| compound | symmetry | case | theory | remark | result |
|---|---|---|---|---|---|
| hafnium disilicide (HfSi2) | Cmcm | cleavage along the (001) plane, C49 structure, axes c < a < b, cut between atomic planes 1.82 Å apart, with Hf and Si outermost on both sides | DFT (r2SCAN) | - | traction (at a rigid opening of 1.05 Å) 16.0 GPa; traction (at a rigid opening of 1.4 Å) 8.28 GPa; traction (at a rigid opening of 1.9 Å) 3.80 GPa; traction (at a rigid opening of 2.6 Å) 1.85 GPa; traction (at a rigid opening of 3.6 Å) 0.71 GPa |
| aluminium (Al) | Fm-3m | (111) cleavage through a layer of substitutional Pt on Al sites, 3.63 Pt per nm² or 1 per 4 primitive cells of the plane, neutral cell, cut between atomic planes 2.30 Å apart | DFT (r2SCAN) | - | traction (at a rigid opening of 0.25 Å) 12.4 GPa; traction (at a rigid opening of 0.45 Å) 15.0 GPa; traction (at a rigid opening of 0.65 Å) 14.0 GPa; traction (at a rigid opening of 0.9 Å) 10.9 GPa; traction (at a rigid opening of 1.4 Å) 5.89 GPa; traction (at a rigid opening of 2.2 Å) 2.44 GPa |
| cobalt metal (Co) | P63/mmc | (0001) cleavage through a layer of substitutional Cd on Co sites, 4.78 Cd per nm² or 1 per 4 primitive cells of the plane, neutral cell, cut between atomic planes 1.98 Å apart | DFT-PBEsol | - | traction (at a rigid opening of 2.2 Å) 5.04 GPa |
| iridium (Ir) | Fm-3m | cleavage along the (311) plane, cut between atomic planes 1.16 Å apart | DFT (r2SCAN) | - | traction (at a rigid opening of 1.05 Å) 33.1 GPa; traction (at a rigid opening of 1.4 Å) 25.7 GPa; traction (at a rigid opening of 1.9 Å) 15.0 GPa; traction (at a rigid opening of 2.6 Å) 6.01 GPa; traction (at a rigid opening of 3.6 Å) 1.41 GPa |
| elemental silicon (Si) | Fd-3m | (111) cleavage through a layer of substitutional Sb on Si sites, 1.95 Sb per nm² or 1 per 4 primitive cells of the plane, neutral cell, cut between atomic planes 2.36 Å apart | DFT (r2SCAN) | - | traction (at a rigid opening of 2.2 Å) 2.17 GPa |
| copper (Cu) | Fm-3m | (111) cleavage through a layer of substitutional Mo on Cu sites, 4.52 Mo per nm² or 1 per 4 primitive cells of the plane, neutral cell, cut between atomic planes 2.06 Å apart | DFT (r2SCAN) | - | traction (at a rigid opening of 0.25 Å) 18.9 GPa; traction (at a rigid opening of 0.45 Å) 22.7 GPa; traction (at a rigid opening of 0.49 Å) 22.8 GPa; traction (at a rigid opening of 0.65 Å) 21.9 GPa; traction (at a rigid opening of 0.9 Å) 18.3 GPa; traction (at a rigid opening of 1.4 Å) 10.8 GPa |
| Rh | Fm-3m | cleavage through a sheet of interstitial H in the (111) plane, 4.0 H per nm² or 1 per 4 primitive cells of the plane, neutral cell, cut between atomic planes 2.19 Å apart | DFT (r2SCAN) | - | traction (at a rigid opening of 0.25 Å) 27.3 GPa; traction (at a rigid opening of 0.45 Å) 31.7 GPa; traction (at a rigid opening of 0.65 Å) 29.6 GPa; traction (at a rigid opening of 0.9 Å) 24.1 GPa; traction (at a rigid opening of 1.4 Å) 13.1 GPa; traction (at a rigid opening of 2.2 Å) 4.07 GPa |
| niobium trialuminide (NbAl3) | I4/mmm | cleavage along the (100) plane, D022 structure, cut between atomic planes 1.92 Å apart, with Nb and Al outermost on both sides | DFT (r2SCAN) | - | traction (at a rigid opening of 1.05 Å) 26.3 GPa; traction (at a rigid opening of 1.4 Å) 17.3 GPa; traction (at a rigid opening of 1.9 Å) 6.98 GPa; traction (at a rigid opening of 2.6 Å) 2.33 GPa; traction (at a rigid opening of 3.6 Å) 0.81 GPa |
| TiN | Fm-3m | cleavage on the (210) plane, cut between atomic planes 0.95 Å apart, with Ti and N outermost on both sides | DFT (r2SCAN) | r2SCAN probably overstates the clean faces' magnetism | traction (at a rigid opening of 1.05 Å) 27.3 GPa; traction (at a rigid opening of 1.4 Å) 17.7 GPa; traction (at a rigid opening of 1.9 Å) 8.85 GPa; traction (at a rigid opening of 2.6 Å) 3.65 GPa; traction (at a rigid opening of 3.6 Å) 1.15 GPa |
| titanium(IV) oxide (TiO2) | P42/mnm | cleavage along the (100) plane, rutile-type structure, cut between atomic planes 0.50 Å apart, with O outermost on both sides | DFT (r2SCAN) | - | traction (at a rigid opening of 1.05 Å) 18.4 GPa; traction (at a rigid opening of 1.4 Å) 11.5 GPa; traction (at a rigid opening of 1.9 Å) 5.34 GPa; traction (at a rigid opening of 2.6 Å) 1.82 GPa; traction (at a rigid opening of 3.6 Å) 0.31 GPa |
| indium monoantimonide (InSb) | F-43m | cleavage along the (110) plane, cut between atomic planes 2.32 Å apart, with In and Sb outermost on both sides | DFT (r2SCAN) | - | traction (at a rigid opening of 1.05 Å) 8.54 GPa; traction (at a rigid opening of 1.4 Å) 6.43 GPa; traction (at a rigid opening of 1.9 Å) 3.58 GPa; traction (at a rigid opening of 2.6 Å) 1.13 GPa; traction (at a rigid opening of 3.6 Å) 0.24 GPa |
| magnesium difluoride (MgF2) | P42/mnm | cleavage along the (100) plane, rutile-type structure, cut between atomic planes 0.49 Å apart, with F outermost on both sides | DFT (r2SCAN) | - | traction (at a rigid opening of 1.05 Å) 11.2 GPa; traction (at a rigid opening of 1.4 Å) 7.32 GPa; traction (at a rigid opening of 1.9 Å) 3.69 GPa; traction (at a rigid opening of 2.6 Å) 1.37 GPa; traction (at a rigid opening of 3.6 Å) 0.34 GPa |
| ruthenium monoaluminide (RuAl) | Pm-3m | cleavage along the (310) plane, cut between atomic planes 0.94 Å apart, with Ru and Al outermost on both sides | DFT (r2SCAN) | r2SCAN probably overstates the clean faces' magnetism | traction (at a rigid opening of 1.4 Å) 22.2 GPa; traction (at a rigid opening of 1.9 Å) 13.2 GPa; traction (at a rigid opening of 2.6 Å) 5.79 GPa; traction (at a rigid opening of 3.6 Å) 1.59 GPa |
| calcium difluoride (CaF2) | Fm-3m | cleavage along the (111) plane, fluorite-type structure, cut between atomic planes 1.57 Å apart, with F outermost on both sides | DFT (r2SCAN) | - | traction (at a rigid opening of 0.15 Å) 6.57 GPa; traction (at a rigid opening of 0.3 Å) 8.82 GPa; traction (at a rigid opening of 0.36 Å) 8.92 GPa; traction (at a rigid opening of 0.45 Å) 8.76 GPa; traction (at a rigid opening of 0.6 Å) 7.97 GPa; traction (at a rigid opening of 0.8 Å) 6.40 GPa |
| carborundum (SiC) | P63mc | cleavage fracture along a (0001) sheet of H_i defects, 4H polytype, 12.2 H per nm² or 1 per primitive cell of the plane, neutral cell, cut between atomic planes 1.89 Å apart, with Si outermost on one side and C on the other | DFT (r2SCAN) | the guests by themselves already part the crystal | traction (at a rigid opening of 0.25 Å) 0.41 GPa; traction (at a rigid opening of 0.45 Å) 0.53 GPa; traction (at a rigid opening of 0.65 Å) 0.59 GPa; traction (at a rigid opening of 0.9 Å) 0.51 GPa; traction (at a rigid opening of 1.4 Å) 0.37 GPa; traction (at a rigid opening of 2.2 Å) 0.27 GPa |
| molybdenum (Mo) | Im-3m | cleavage along the (111) plane, cut between atomic planes 0.91 Å apart | DFT (r2SCAN) | - | traction (at a rigid opening of 0.15 Å) 19.9 GPa; traction (at a rigid opening of 0.3 Å) 32.3 GPa; traction (at a rigid opening of 0.45 Å) 39.3 GPa; traction (at a rigid opening of 0.6 Å) 42.3 GPa; traction (at a rigid opening of 0.67 Å) 42.6 GPa; traction (at a rigid opening of 0.8 Å) 41.7 GPa |
| elemental iron (Fe) | Im-3m | (110) cleavage through a layer of substitutional Ni on Fe sites, 4.55 Ni per nm² or 1 per 4 primitive cells of the plane, neutral cell, cut between atomic planes 1.97 Å apart | DFT-PBEsol | - | traction (at a rigid opening of 0.25 Å) 28.2 GPa; traction (at a rigid opening of 0.45 Å) 36.3 GPa; traction (at a rigid opening of 0.56 Å) 37.3 GPa; traction (at a rigid opening of 0.65 Å) 36.9 GPa; traction (at a rigid opening of 0.9 Å) 32.3 GPa; traction (at a rigid opening of 1.4 Å) 19.9 GPa |
| LiNbO3 | R3c | cleavage on the (11-20) plane, LiNbO3-type structure, a corrugated cut whose sides interlock by 0.73 Å, with O outermost on both sides | DFT (r2SCAN) | this cut was chosen for its relaxed work, and a flat one may break fewer bonds | traction (at a rigid opening of 0.15 Å) 13.1 GPa; traction (at a rigid opening of 0.3 Å) 21.4 GPa; traction (at a rigid opening of 0.45 Å) 25.4 GPa; traction (at a rigid opening of 0.6 Å) 26.8 GPa; traction (at a rigid opening of 0.8 Å) 25.5 GPa; traction (at a rigid opening of 1.05 Å) 21.9 GPa |
| moly disilicide (MoSi2) | I4/mmm | cleavage along the (112) plane, C11b structure, cut between atomic planes 0.67 Å apart, with Si outermost on both sides | DFT (r2SCAN) | - | traction (at a rigid opening of 1.05 Å) 34.1 GPa; traction (at a rigid opening of 1.4 Å) 19.5 GPa; traction (at a rigid opening of 1.9 Å) 7.33 GPa; traction (at a rigid opening of 2.6 Å) 2.52 GPa; traction (at a rigid opening of 3.6 Å) 0.76 GPa |
| trisilicon tetranitride (Si3N4) | P63/m | cleavage along the (10-11) plane, β-Si3N4-type structure, cut between atomic planes 0.26 Å apart, with N outermost on both sides | DFT (r2SCAN) | - | traction (at a rigid opening of 0.15 Å) 39.8 GPa; traction (at a rigid opening of 0.3 Å) 57.4 GPa; traction (at a rigid opening of 0.45 Å) 62.7 GPa; traction (at a rigid opening of 0.6 Å) 61.2 GPa; traction (at a rigid opening of 0.8 Å) 54.2 GPa; traction (at a rigid opening of 1.05 Å) 42.9 GPa |
| carbon (C) | Fd-3m | cleavage along the (111) plane, cut between atomic planes 1.54 Å apart | DFT (r2SCAN) | - | traction (at a rigid opening of 1.4 Å) 22.8 GPa; traction (at a rigid opening of 1.9 Å) 7.55 GPa; traction (at a rigid opening of 2.6 Å) 1.93 GPa; traction (at a rigid opening of 3.6 Å) 0.46 GPa |
| hafnium(IV) oxide (HfO2) | P21/c | cleavage along the (100) plane, baddeleyite structure, axes a < b < c, β = 100°, cut between atomic planes 0.72 Å apart, with O outermost on both sides | DFT (r2SCAN) | - | traction (at a rigid opening of 1.4 Å) 14.8 GPa; traction (at a rigid opening of 1.9 Å) 6.79 GPa; traction (at a rigid opening of 2.6 Å) 2.38 GPa; traction (at a rigid opening of 3.6 Å) 0.55 GPa |
| nickel monosilicide (NiSi) | Pnma | cleavage along the (101) plane, MnP-type structure, axes b < a < c, cut between atomic planes 0.71 Å apart, with Si outermost on both sides | DFT (r2SCAN) | - | traction (at a rigid opening of 1.4 Å) 14.0 GPa; traction (at a rigid opening of 1.9 Å) 4.96 GPa; traction (at a rigid opening of 2.6 Å) 1.91 GPa; traction (at a rigid opening of 3.6 Å) 0.72 GPa |
| elemental ruthenium (Ru) | P63/mmc | cleavage fracture along a (0001) sheet of N_i defects, 3.95 N per nm² or 1 per 4 primitive cells of the plane, neutral cell, cut between atomic planes 2.13 Å apart | DFT (r2SCAN) | - | traction (at a rigid opening of 2.2 Å) 4.26 GPa |